DFT results

Formula & Space group & System & Method & Remark & Result \\
\hline
tetragonal Ba$_{8}$CaZn$_{7}$As$_{8}$F$_{8}$ & I$\bar{4}$m2 & - & r2SCAN, from the elastic constants & - & longitudinal sound speed of a polycrystal 4.03 km/s; shear sound speed of a polycrystal 2.27 km/s; Debye temperature from the elastic constants 266 K \\
monoclinic Ag$_{2}$MgSiSe$_{4}$ & Pc & - & hybrid DFT (HSE06) & - & theoretical least direct gap 2.37 eV; theoretical band gap with spin-orbit coupling 2.29 eV \\
monoclinic CdNi$_{7}$Ge$_{12}$O$_{32}$ & Cm & - & r2SCAN+U & the magnetic order is undecided & net magnetic moment 0.0 μB per atom \\
monoclinic Y$_{2}$Ta$_{3}$Ge$_{4}$ & P2$_{1}$/c & (100)-oriented surface & the study of adsorption in HSE06 (starting from r2SCAN's structures) & - & adsorption energy of H by HSE06 -0.84 eV; adsorption energy of OH by HSE06 -1.615 eV; adsorption energy of H less that of OH by HSE06 0.78 eV \\